crystal  symmetry  theory  lattice constant a [Å]  lattice constant b [Å]  lattice constant c [Å]
MgO$_{8}$W$_{2}$Zn  P2  DFT (PBEsol)  4.683  5.698  4.930